DFT results

We ran r2SCAN on r2SCAN+rVV10 geometries on the adsorbed product of the step O-H* + MgCp2 → O-Mg(C5H5)* + CpH on SiO₂(101) (α-cristobalite, single SiOH: 4.9 nm⁻²) (coverage 0.61 per nm²) (remark: the product may have lower forms) and found that its shift of the vacuum level by the adsorbate (relative to the adsorbate-free surface) is 0.03 eV.

We ran r2SCAN on r2SCAN+rVV10 geometries on intact adsorbed acetic acid on HfO₂(001) (monoclinic, clean surface) (coverage 0.95 per nm²) (remark: the surface is metastable, as it has a lower form; at best metastable, as a reacted form is lower; a bond of the surface opens) and found that its shift of the vacuum level by the adsorbate (relative to the adsorbate-free surface) is -0.29 eV.

We ran r2SCAN on r2SCAN+rVV10 geometries on the adsorbed product of the step N-H* + SiH2Cl2 → N-SiH2Cl* + HCl on β-Si3N4(0001) with 6.0 NH2 and 6.0 NH per nm² (coverage 0.67 per nm²) (remark: the product may have lower forms) and found that its shift of the vacuum level by the adsorbate (relative to the adsorbate-free surface) is 0.46 eV.

When intact adsorbed GaMe3 on amorphous Al2O3 with 7.2 F per nm² (coverage 0.90 per nm²) is calculated with r2SCAN on r2SCAN+rVV10 geometries (remark: one small patch, and a learned potential made the glass; the surface is metastable, as it has a lower form; at best metastable, as a reacted form is lower; a bond of the surface opens), the shift of the vacuum level by the adsorbate (relative to the adsorbate-free surface) is -0.78 eV.

We ran r2SCAN on r2SCAN+rVV10 geometries on reacted HCl (split into Cl (on Zn) and H (on O)) on bare a-InGaZnO₄ surface (coverage 0.86 per nm²) (remark: one small patch, and a learned potential made the glass; other products may be lower) and found that its shift of the vacuum level by the adsorbate (relative to the adsorbate-free surface) is -0.09 eV.

We ran r2SCAN on r2SCAN+rVV10 geometries on reacted XeF2 (split into Xe (with no bond to the surface), F (on Si) and HF (with H from the slab, with no bond to the surface)) on H/Si(111) (1 ML, one H on each top Si) (coverage 0.87 per nm²) (remark: other products may be lower) and found that its shift of the vacuum level by the adsorbate (relative to the adsorbate-free surface) is 0.49 eV.